Task: estimate the r2SCAN+rVV10 result for the reaction Si-H* + SiHCl3 → Si-Cl* + SiH2Cl2 (ligand's swap with surface hydrogen) on hydrogen-passivated Si(100)-2×1 surface with one H bonded to each dimer Si atom (1.18 nm² cell).
Answer: saddle-point distance R(Si···Cl) of the bond formed in the reaction 2.58 Å, saddle-point distance R(Si···H) of the bond formed in the reaction 1.59 Å, saddle-point distance R(Si···H) of the bond broken in the reaction 1.69 Å and saddle-point distance R(Si···Cl) of the bond broken in the reaction 2.36 Å